Crystal	Space group	Case	Functional	Result
Ga9Ho2Ru3	Cmcm	-	r²SCAN	volume per atom 16.5 Å³ per atom
La2ZnO4	Pnma	interstitial Pd	r²SCAN	Pd binding energy (one added atom) -1.24 eV; excess volume of the cell with one added Pd atom over the pristine cell 8.8 Å³; difference in total cell magnetic moment (with minus without one interstitial Pd atom) 0.00 μB
AlNbO4	I41md	-	r²SCAN	shear modulus μ 118 GPa; elastic modulus (E) 302 GPa
Nb3ReZr2	R-3m	-	r²SCAN	shear modulus μ 53 GPa; elastic modulus (E) 144 GPa